Computed values

r2SCAN meta-GGA predicts that Ca4HfAs4 (C2/m, No. 12) has a volume of 26 Å^3/atom.

r2SCAN meta-GGA gives Lu2O3 (Ia-3, No. 206) (no spin) a density of 9.51 g cm⁻³ and an E_coh of 7.30 eV atom⁻¹. As measured, Lu2O3 (cubic, Ia-3) has a density of 9.42 g/cm³ (293 K).